compound & space group & case & method & result \\
\hline
CsTe4Se2 & P1 & - & AMSET without the carriers' screening of phonons (r2SCAN's bands fitted to HSE06's, with spin-orbit coupling) & hole mobility at 600 K (AMSET) 1 cm² V⁻¹ s⁻¹; AMSET power factor S²σ at optimal hole doping at 600 K 1.2 μW/(cm K²); Seebeck coefficient calculated with AMSET at 600 K and a hole concentration of 10¹⁹ cm⁻³ 456 μV K⁻¹; dimensionless figure of merit at 600 K, optimized over hole concentration, for an assumed phonon thermal conductivity 0.07; hole mobility μ$_{h}$ at 600 K along the second-highest-mobility axis (AMSET) 1 cm² V⁻¹ s⁻¹; 1/τ$_{POP}$ (holes, pure crystal, 600 K) 474.5 per ps \\
Cu$_{2}$Ga$_{2}$Te$_{3}$S & C2, no. 5 & - & AMSET without the carriers' screening of phonons (r2SCAN's bands fitted to HSE06's, with spin-orbit coupling) & hole mobility at 600 K (AMSET) 57 cm² V⁻¹ s⁻¹; AMSET power factor S²σ at optimal hole doping at 600 K 24.6 μW/(cm K²); Seebeck coefficient calculated with AMSET at 600 K and a hole concentration of 10¹⁹ cm⁻³ 378 μV K⁻¹; dimensionless figure of merit at 600 K, optimized over hole concentration, for an assumed phonon thermal conductivity 0.81; hole mobility μ$_{h}$ at 600 K along the second-highest-mobility axis (AMSET) 53 cm² V⁻¹ s⁻¹; 1/τ$_{POP}$ (holes, pure crystal, 600 K) 46.7 per ps \\
HgZn$_{2}$Te$_{3}$ & Imm2, no. 44 & temperature: 600, bands: hse06, carriers: holes, doping: 19 & AMSET without the carriers' screening of phonons (r2SCAN's bands fitted to HSE06's, with spin-orbit coupling) & hole mobility at 600 K (AMSET) 27 cm² V⁻¹ s⁻¹; hole mobility μ$_{h}$ at 600 K along the second-highest-mobility axis (AMSET) 26 cm² V⁻¹ s⁻¹; polar optical phonon (POP) fraction of intrinsic hole scattering at 600 K 95 %; 1/τ$_{POP}$ (holes, pure crystal, 600 K) 125.5 per ps; μ$_{p}$ from AMSET at 600 K and 10¹⁹ holes/cm³ 24 cm² V⁻¹ s⁻¹; electrical conductivity σ computed with AMSET for 10¹⁹ cm⁻³ hole doping at 600 K 39 S/cm \\
pyroxene-type BiGaO$_{3}$ & - & - & AMSET without the carriers' screening of phonons (r2SCAN's bands fitted to HSE06's, with spin-orbit coupling) & hole mobility at 600 K (AMSET) 1 cm² V⁻¹ s⁻¹; AMSET power factor S²σ at optimal hole doping at 600 K 3.0 μW/(cm K²); Seebeck coefficient calculated with AMSET at 600 K and a hole concentration of 10¹⁹ cm⁻³ 503 μV K⁻¹; dimensionless figure of merit at 600 K, optimized over hole concentration, for an assumed phonon thermal conductivity 0.16; hole mobility μ$_{h}$ at 600 K along the second-highest-mobility axis (AMSET) 1 cm² V⁻¹ s⁻¹; 1/τ$_{POP}$ (holes, pure crystal, 600 K) 748.0 per ps \\
Sr$_{3}$InP$_{3}$ & Pnma, no. 62 & - & AMSET without the carriers' screening of phonons (r2SCAN's bands fitted to HSE06's, with spin-orbit coupling) & hole mobility at 600 K (AMSET) 7 cm² V⁻¹ s⁻¹; AMSET power factor S²σ at optimal hole doping at 600 K 2.9 μW/(cm K²); Seebeck coefficient calculated with AMSET at 600 K and a hole concentration of 10¹⁹ cm⁻³ 362 μV K⁻¹; dimensionless figure of merit at 600 K, optimized over hole concentration, for an assumed phonon thermal conductivity 0.16; hole mobility μ$_{h}$ at 600 K along the second-highest-mobility axis (AMSET) 5 cm² V⁻¹ s⁻¹; 1/τ$_{POP}$ (holes, pure crystal, 600 K) 254.7 per ps \\
zinc thioindate & R3m, no. 160 & - & AMSET without the carriers' screening of phonons (r2SCAN's bands fitted to HSE06's, with spin-orbit coupling) & hole mobility at 600 K (AMSET) 8 cm² V⁻¹ s⁻¹; AMSET power factor S²σ at optimal hole doping at 600 K 8.2 μW/(cm K²); Seebeck coefficient calculated with AMSET at 600 K and a hole concentration of 10¹⁹ cm⁻³ 439 μV K⁻¹; dimensionless figure of merit at 600 K, optimized over hole concentration, for an assumed phonon thermal conductivity 0.40; hole mobility μ$_{h}$ at 600 K along the second-highest-mobility axis (AMSET) 13 cm² V⁻¹ s⁻¹; 1/τ$_{POP}$ (holes, pure crystal, 600 K) 197.4 per ps \\
Zn$_{4}$SeS$_{3}$ & Pmn2$_{1}$, no. 31 & - & AMSET without the carriers' screening of phonons (r2SCAN's bands fitted to HSE06's, with spin-orbit coupling) & hole mobility at 600 K (AMSET) 8 cm² V⁻¹ s⁻¹; AMSET power factor S²σ at optimal hole doping at 600 K 9.1 μW/(cm K²); Seebeck coefficient calculated with AMSET at 600 K and a hole concentration of 10¹⁹ cm⁻³ 425 μV K⁻¹; dimensionless figure of merit at 600 K, optimized over hole concentration, for an assumed phonon thermal conductivity 0.33; hole mobility μ$_{h}$ at 600 K along the second-highest-mobility axis (AMSET) 8 cm² V⁻¹ s⁻¹; 1/τ$_{POP}$ (holes, pure crystal, 600 K) 196.0 per ps \\
ZnInAsS & R3m, no. 160 & - & AMSET without the carriers' screening of phonons (r2SCAN's bands fitted to HSE06's, with spin-orbit coupling) & hole mobility at 600 K (AMSET) 45 cm² V⁻¹ s⁻¹; AMSET power factor S²σ at optimal hole doping at 600 K 9.8 μW/(cm K²); Seebeck coefficient calculated with AMSET at 600 K and a hole concentration of 10¹⁹ cm⁻³ 297 μV K⁻¹; dimensionless figure of merit at 600 K, optimized over hole concentration, for an assumed phonon thermal conductivity 0.33; hole mobility μ$_{h}$ at 600 K along the second-highest-mobility axis (AMSET) 65 cm² V⁻¹ s⁻¹; 1/τ$_{POP}$ (holes, pure crystal, 600 K) 90.9 per ps \\
Cu$_{2}$Al$_{2}$TeS$_{3}$ & C2, no. 5 & temperature: 600, carriers: holes, doping: 19 & AMSET, without screening, in r2SCAN with spin-orbit coupling & hole mobility at 600 K (AMSET) 10 cm² V⁻¹ s⁻¹; Seebeck coefficient calculated with AMSET at 600 K and a hole concentration of 10¹⁹ cm⁻³ 474 μV K⁻¹; AMSET power factor S²σ at optimal hole doping at 600 K 10.2 μW/(cm K²) \\
Ga$_{4}$SnSb$_{2}$Te & I-42m, no. 121 & - & AMSET without the carriers' screening of phonons (r2SCAN's bands fitted to HSE06's, with spin-orbit coupling) & hole mobility at 600 K (AMSET) 246 cm² V⁻¹ s⁻¹; AMSET power factor S²σ at optimal hole doping at 600 K 44.1 μW/(cm K²); Seebeck coefficient calculated with AMSET at 600 K and a hole concentration of 10¹⁹ cm⁻³ 323 μV K⁻¹; dimensionless figure of merit at 600 K, optimized over hole concentration, for an assumed phonon thermal conductivity 1.34; hole mobility μ$_{h}$ at 600 K along the second-highest-mobility axis (AMSET) 232 cm² V⁻¹ s⁻¹; 1/τ$_{POP}$ (holes, pure crystal, 600 K) 16.3 per ps \\
Mg$_{2}$Ga$_{2}$Te$_{2}$S$_{3}$ & P-3m1, no. 164 & - & AMSET without the carriers' screening of phonons (r2SCAN's bands fitted to HSE06's, with spin-orbit coupling) & hole mobility at 600 K (AMSET) 30 cm² V⁻¹ s⁻¹; AMSET power factor S²σ at optimal hole doping at 600 K 5.3 μW/(cm K²); Seebeck coefficient calculated with AMSET at 600 K and a hole concentration of 10¹⁹ cm⁻³ 303 μV K⁻¹; dimensionless figure of merit at 600 K, optimized over hole concentration, for an assumed phonon thermal conductivity 0.28; hole mobility μ$_{h}$ at 600 K along the second-highest-mobility axis (AMSET) 44 cm² V⁻¹ s⁻¹; 1/τ$_{POP}$ (holes, pure crystal, 600 K) 153.7 per ps \\
Mg2HgSe3 & Cc & - & AMSET without the carriers' screening of phonons (r2SCAN's bands fitted to HSE06's, with spin-orbit coupling) & hole mobility at 600 K (AMSET) 3 cm² V⁻¹ s⁻¹; AMSET power factor S²σ at optimal hole doping at 600 K 4.8 μW/(cm K²); Seebeck coefficient calculated with AMSET at 600 K and a hole concentration of 10¹⁹ cm⁻³ 467 μV K⁻¹; dimensionless figure of merit at 600 K, optimized over hole concentration, for an assumed phonon thermal conductivity 0.25; hole mobility μ$_{h}$ at 600 K along the second-highest-mobility axis (AMSET) 3 cm² V⁻¹ s⁻¹; 1/τ$_{POP}$ (holes, pure crystal, 600 K) 390.8 per ps \\
Ba$_{3}$TaP$_{3}$O & Pnma, no. 62 & - & AMSET without the carriers' screening of phonons (r2SCAN's bands fitted to HSE06's, with spin-orbit coupling) & hole mobility at 600 K (AMSET) 4 cm² V⁻¹ s⁻¹; AMSET power factor S²σ at optimal hole doping at 600 K 2.0 μW/(cm K²); Seebeck coefficient calculated with AMSET at 600 K and a hole concentration of 10¹⁹ cm⁻³ 382 μV K⁻¹; dimensionless figure of merit at 600 K, optimized over hole concentration, for an assumed phonon thermal conductivity 0.11; hole mobility μ$_{h}$ at 600 K along the second-highest-mobility axis (AMSET) 4 cm² V⁻¹ s⁻¹; 1/τ$_{POP}$ (holes, pure crystal, 600 K) 391.8 per ps \\
stannum indium sulfide & R3m, no. 160 & temperature: 600, carriers: holes, doping: 19 & AMSET, without screening, in r2SCAN with spin-orbit coupling & hole mobility at 600 K (AMSET) 1 cm² V⁻¹ s⁻¹; Seebeck coefficient calculated with AMSET at 600 K and a hole concentration of 10¹⁹ cm⁻³ 610 μV K⁻¹; AMSET power factor S²σ at optimal hole doping at 600 K 7.0 μW/(cm K²) \\
NaGaS$_{2}$ & I-42d, no. 122 & - & AMSET without the carriers' screening of phonons (r2SCAN's bands fitted to HSE06's, with spin-orbit coupling) & hole mobility at 600 K (AMSET) 3 cm² V⁻¹ s⁻¹; AMSET power factor S²σ at optimal hole doping at 600 K 1.6 μW/(cm K²); Seebeck coefficient calculated with AMSET at 600 K and a hole concentration of 10¹⁹ cm⁻³ 381 μV K⁻¹; dimensionless figure of merit at 600 K, optimized over hole concentration, for an assumed phonon thermal conductivity 0.09; hole mobility μ$_{h}$ at 600 K along the second-highest-mobility axis (AMSET) 2 cm² V⁻¹ s⁻¹; 1/τ$_{POP}$ (holes, pure crystal, 600 K) 390.7 per ps \\
KNbSe$_{2}$ & P6$_{3}$/mmc, no. 194 & - & AMSET without the carriers' screening of phonons (r2SCAN's bands fitted to HSE06's, with spin-orbit coupling) & hole mobility at 600 K (AMSET) 65 cm² V⁻¹ s⁻¹; AMSET power factor S²σ at optimal hole doping at 600 K 27.7 μW/(cm K²); Seebeck coefficient calculated with AMSET at 600 K and a hole concentration of 10¹⁹ cm⁻³ 403 μV K⁻¹; dimensionless figure of merit at 600 K, optimized over hole concentration, for an assumed phonon thermal conductivity 1.10; hole mobility μ$_{h}$ at 600 K along the second-highest-mobility axis (AMSET) 79 cm² V⁻¹ s⁻¹; 1/τ$_{POP}$ (holes, pure crystal, 600 K) 40.9 per ps \\
ZnInAsSe & R3m, no. 160 & - & AMSET without the carriers' screening of phonons (r2SCAN's bands fitted to HSE06's, with spin-orbit coupling) & hole mobility at 600 K (AMSET) 55 cm² V⁻¹ s⁻¹; AMSET power factor S²σ at optimal hole doping at 600 K 10.9 μW/(cm K²); Seebeck coefficient calculated with AMSET at 600 K and a hole concentration of 10¹⁹ cm⁻³ 300 μV K⁻¹; dimensionless figure of merit at 600 K, optimized over hole concentration, for an assumed phonon thermal conductivity 0.40; hole mobility μ$_{h}$ at 600 K along the second-highest-mobility axis (AMSET) 78 cm² V⁻¹ s⁻¹; 1/τ$_{POP}$ (holes, pure crystal, 600 K) 73.1 per ps \\
Sr$_{3}$SbBr$_{3}$ & Pm-3m, no. 221 & - & AMSET without the carriers' screening of phonons (r2SCAN's bands fitted to HSE06's, with spin-orbit coupling) & hole mobility at 600 K (AMSET) 9 cm² V⁻¹ s⁻¹; AMSET power factor S²σ at optimal hole doping at 600 K 2.9 μW/(cm K²); Seebeck coefficient calculated with AMSET at 600 K and a hole concentration of 10¹⁹ cm⁻³ 332 μV K⁻¹; dimensionless figure of merit at 600 K, optimized over hole concentration, for an assumed phonon thermal conductivity 0.15; hole mobility μ$_{h}$ at 600 K along the second-highest-mobility axis (AMSET) 9 cm² V⁻¹ s⁻¹; 1/τ$_{POP}$ (holes, pure crystal, 600 K) 392.2 per ps \\
Ga4SnSb2Se & I-42m & - & AMSET without the carriers' screening of phonons (r2SCAN's bands fitted to HSE06's, with spin-orbit coupling) & hole mobility at 600 K (AMSET) 116 cm² V⁻¹ s⁻¹; Seebeck coefficient calculated with AMSET at 600 K and a hole concentration of 10¹⁹ cm⁻³ 349 μV K⁻¹; hole mobility μ$_{h}$ at 600 K along the second-highest-mobility axis (AMSET) 110 cm² V⁻¹ s⁻¹; 1/τ$_{POP}$ (holes, pure crystal, 600 K) 28.7 per ps; polar optical phonon (POP) fraction of intrinsic hole scattering at 600 K 83 %; electrical conductivity σ computed with AMSET for 10¹⁹ cm⁻³ hole doping at 600 K 132 S/cm \\
Bi$_{4}$Te$_{3}$S$_{3}$ & R3m, no. 160 & - & AMSET without the carriers' screening of phonons (r2SCAN's bands fitted to HSE06's, with spin-orbit coupling) & hole mobility at 600 K (AMSET) 12 cm² V⁻¹ s⁻¹; AMSET power factor S²σ at optimal hole doping at 600 K 2.0 μW/(cm K²); Seebeck coefficient calculated with AMSET at 600 K and a hole concentration of 10¹⁹ cm⁻³ 35 μV K⁻¹; dimensionless figure of merit at 600 K, optimized over hole concentration, for an assumed phonon thermal conductivity 0.10; hole mobility μ$_{h}$ at 600 K along the second-highest-mobility axis (AMSET) 16 cm² V⁻¹ s⁻¹; 1/τ$_{POP}$ (holes, pure crystal, 600 K) 181.4 per ps \\
RuGa$_{2}$ & Fddd, no. 70 & temperature: 600, bands: hse06, carriers: holes, doping: 19 & AMSET (r2SCAN's bands fitted to HSE06's, with spin-orbit coupling) & hole mobility at 600 K (AMSET) 222 cm² V⁻¹ s⁻¹; hole mobility μ$_{h}$ at 600 K along the second-highest-mobility axis (AMSET) 164 cm² V⁻¹ s⁻¹; polar optical phonon (POP) fraction of intrinsic hole scattering at 600 K 98 %; 1/τ$_{POP}$ (holes, pure crystal, 600 K) 38.0 per ps; μ$_{p}$ from AMSET at 600 K and 10¹⁹ holes/cm³ 312 cm² V⁻¹ s⁻¹; electrical conductivity σ computed with AMSET for 10¹⁹ cm⁻³ hole doping at 600 K 500 S/cm \\
ZnGaAsS & R3m, no. 160 & - & AMSET without the carriers' screening of phonons (r2SCAN's bands fitted to HSE06's, with spin-orbit coupling) & hole mobility at 600 K (AMSET) 54 cm² V⁻¹ s⁻¹; AMSET power factor S²σ at optimal hole doping at 600 K 13.7 μW/(cm K²); Seebeck coefficient calculated with AMSET at 600 K and a hole concentration of 10¹⁹ cm⁻³ 312 μV K⁻¹; dimensionless figure of merit at 600 K, optimized over hole concentration, for an assumed phonon thermal conductivity 0.43; hole mobility μ$_{h}$ at 600 K along the second-highest-mobility axis (AMSET) 78 cm² V⁻¹ s⁻¹; 1/τ$_{POP}$ (holes, pure crystal, 600 K) 73.1 per ps \\
TiGeTe$_{4}$ & Cmc2$_{1}$, no. 36 & - & AMSET without the carriers' screening of phonons (r2SCAN's bands fitted to HSE06's, with spin-orbit coupling) & hole mobility at 600 K (AMSET) 57 cm² V⁻¹ s⁻¹; AMSET power factor S²σ at optimal hole doping at 600 K 23.3 μW/(cm K²); Seebeck coefficient calculated with AMSET at 600 K and a hole concentration of 10¹⁹ cm⁻³ 343 μV K⁻¹; dimensionless figure of merit at 600 K, optimized over hole concentration, for an assumed phonon thermal conductivity 0.70; hole mobility μ$_{h}$ at 600 K along the second-highest-mobility axis (AMSET) 61 cm² V⁻¹ s⁻¹; 1/τ$_{POP}$ (holes, pure crystal, 600 K) 43.3 per ps \\
Cu2In2SiS6 & Cc & - & AMSET without the carriers' screening of phonons (r2SCAN's bands fitted to HSE06's, with spin-orbit coupling) & hole mobility at 600 K (AMSET) 2 cm² V⁻¹ s⁻¹; AMSET power factor S²σ at optimal hole doping at 600 K 5.4 μW/(cm K²); Seebeck coefficient calculated with AMSET at 600 K and a hole concentration of 10¹⁹ cm⁻³ 520 μV K⁻¹; dimensionless figure of merit at 600 K, optimized over hole concentration, for an assumed phonon thermal conductivity 0.27; hole mobility μ$_{h}$ at 600 K along the second-highest-mobility axis (AMSET) 2 cm² V⁻¹ s⁻¹; 1/τ$_{POP}$ (holes, pure crystal, 600 K) 353.5 per ps \\
AgCd$_{2}$GaSe$_{2}$S$_{2}$ & Cm, no. 8 & - & AMSET without the carriers' screening of phonons (r2SCAN's bands fitted to HSE06's, with spin-orbit coupling) & hole mobility at 600 K (AMSET) 10 cm² V⁻¹ s⁻¹; AMSET power factor S²σ at optimal hole doping at 600 K 4.2 μW/(cm K²); Seebeck coefficient calculated with AMSET at 600 K and a hole concentration of 10¹⁹ cm⁻³ 373 μV K⁻¹; dimensionless figure of merit at 600 K, optimized over hole concentration, for an assumed phonon thermal conductivity 0.22; hole mobility μ$_{h}$ at 600 K along the second-highest-mobility axis (AMSET) 4 cm² V⁻¹ s⁻¹; 1/τ$_{POP}$ (holes, pure crystal, 600 K) 219.5 per ps \\
Cd$_{2}$SiS$_{4}$ & I-42m, no. 121 & - & AMSET without the carriers' screening of phonons (r2SCAN's bands fitted to HSE06's, with spin-orbit coupling) & hole mobility at 600 K (AMSET) 4 cm² V⁻¹ s⁻¹; AMSET power factor S²σ at optimal hole doping at 600 K 3.1 μW/(cm K²); Seebeck coefficient calculated with AMSET at 600 K and a hole concentration of 10¹⁹ cm⁻³ 427 μV K⁻¹; dimensionless figure of merit at 600 K, optimized over hole concentration, for an assumed phonon thermal conductivity 0.17; hole mobility μ$_{h}$ at 600 K along the second-highest-mobility axis (AMSET) 3 cm² V⁻¹ s⁻¹; 1/τ$_{POP}$ (holes, pure crystal, 600 K) 388.5 per ps \\
K$_{2}$PtSe$_{2}$ & Immm, no. 71 & - & AMSET without the carriers' screening of phonons (r2SCAN's bands fitted to HSE06's, with spin-orbit coupling) & hole mobility at 600 K (AMSET) 2 cm² V⁻¹ s⁻¹; AMSET power factor S²σ at optimal hole doping at 600 K 10.7 μW/(cm K²); Seebeck coefficient calculated with AMSET at 600 K and a hole concentration of 10¹⁹ cm⁻³ 609 μV K⁻¹; dimensionless figure of merit at 600 K, optimized over hole concentration, for an assumed phonon thermal conductivity 0.53; hole mobility μ$_{h}$ at 600 K along the second-highest-mobility axis (AMSET) 1 cm² V⁻¹ s⁻¹; 1/τ$_{POP}$ (holes, pure crystal, 600 K) 568.8 per ps \\
half-Heusler lithium zinc arsenide & F-43m, no. 216 & - & AMSET without the carriers' screening of phonons (r2SCAN's bands fitted to HSE06's, with spin-orbit coupling) & hole mobility at 600 K (AMSET) 49 cm² V⁻¹ s⁻¹; AMSET power factor S²σ at optimal hole doping at 600 K 25.2 μW/(cm K²); Seebeck coefficient calculated with AMSET at 600 K and a hole concentration of 10¹⁹ cm⁻³ 348 μV K⁻¹; dimensionless figure of merit at 600 K, optimized over hole concentration, for an assumed phonon thermal conductivity 0.64; hole mobility μ$_{h}$ at 600 K along the second-highest-mobility axis (AMSET) 49 cm² V⁻¹ s⁻¹; 1/τ$_{POP}$ (holes, pure crystal, 600 K) 84.2 per ps \\
CaZn$_{2}$P$_{2}$ & P-3m1, no. 164 & temperature: 600, bands: hse06, carriers: holes, doping: 19 & AMSET without the carriers' screening of phonons (r2SCAN's bands fitted to HSE06's, with spin-orbit coupling) & hole mobility at 600 K (AMSET) 38 cm² V⁻¹ s⁻¹; hole mobility μ$_{h}$ at 600 K along the second-highest-mobility axis (AMSET) 43 cm² V⁻¹ s⁻¹; polar optical phonon (POP) fraction of intrinsic hole scattering at 600 K 98 %; 1/τ$_{POP}$ (holes, pure crystal, 600 K) 103.5 per ps; μ$_{p}$ from AMSET at 600 K and 10¹⁹ holes/cm³ 32 cm² V⁻¹ s⁻¹; electrical conductivity σ computed with AMSET for 10¹⁹ cm⁻³ hole doping at 600 K 51 S/cm \\
Al$_{2}$SiSe & I-42d, no. 122 & - & AMSET without the carriers' screening of phonons (r2SCAN's bands fitted to HSE06's, with spin-orbit coupling) & hole mobility at 600 K (AMSET) 27 cm² V⁻¹ s⁻¹; AMSET power factor S²σ at optimal hole doping at 600 K 39.5 μW/(cm K²); Seebeck coefficient calculated with AMSET at 600 K and a hole concentration of 10¹⁹ cm⁻³ 503 μV K⁻¹; dimensionless figure of merit at 600 K, optimized over hole concentration, for an assumed phonon thermal conductivity 1.35; hole mobility μ$_{h}$ at 600 K along the second-highest-mobility axis (AMSET) 29 cm² V⁻¹ s⁻¹; 1/τ$_{POP}$ (holes, pure crystal, 600 K) 77.7 per ps \\
greenockite (cadmium monosulfide) & - & - & AMSET without the carriers' screening of phonons (r2SCAN's bands fitted to HSE06's, with spin-orbit coupling) & hole mobility at 600 K (AMSET) 6 cm² V⁻¹ s⁻¹; AMSET power factor S²σ at optimal hole doping at 600 K 11.6 μW/(cm K²); Seebeck coefficient calculated with AMSET at 600 K and a hole concentration of 10¹⁹ cm⁻³ 479 μV K⁻¹; dimensionless figure of merit at 600 K, optimized over hole concentration, for an assumed phonon thermal conductivity 0.45; hole mobility μ$_{h}$ at 600 K along the second-highest-mobility axis (AMSET) 6 cm² V⁻¹ s⁻¹; 1/τ$_{POP}$ (holes, pure crystal, 600 K) 241.3 per ps \\
SiS2 & P21/c & - & AMSET without the carriers' screening of phonons (r2SCAN's bands fitted to HSE06's, with spin-orbit coupling) & hole mobility at 600 K (AMSET) 4 cm² V⁻¹ s⁻¹; Seebeck coefficient calculated with AMSET at 600 K and a hole concentration of 10¹⁹ cm⁻³ 561 μV K⁻¹; hole mobility μ$_{h}$ at 600 K along the second-highest-mobility axis (AMSET) 4 cm² V⁻¹ s⁻¹; 1/τ$_{POP}$ (holes, pure crystal, 600 K) 166.0 per ps; polar optical phonon (POP) fraction of intrinsic hole scattering at 600 K 87 %; electrical conductivity σ computed with AMSET for 10¹⁹ cm⁻³ hole doping at 600 K 3 S/cm \\